At the DD-RSH-CAM level, rhombohedral TlNa2PBr6 in R-3, No. 148 shows a calculated VBM–CBM gap of 3.39 eV.
At the N12-SX level, Hf2TiSe3Te3 in P3m1 (at 2 GPa) shows a calculated VBM–CBM gap of 0.00 eV.
At the DD-RSH-CAM level, cubic NiScLiSi in F-43m, No. 216 shows a calculated VBM–CBM gap of 0.69 eV.
At the DFT-LDA level, orthorhombic IrRu5W2 in Amm2, No. 38 shows a calculated VBM–CBM gap of 0.00 eV.
At the DFT-LDA level, trigonal CdTlSbCl6 in P312, No. 149 shows a calculated VBM–CBM gap of 2.73 eV.
At the HISS level, tetragonal Ag4PtPd4 in I4/mmm, No. 139 shows a calculated VBM–CBM gap of 0.00 eV.
According to HSE06 hybrid DFT, cubic WV6Ge in Pm-3, No. 200 has a calculated VBM–CBM gap of 0.00 eV.
At the r²SCAN+SOC level, V2TaC2 in C2/c shows a calculated VBM–CBM gap of 0.00 eV.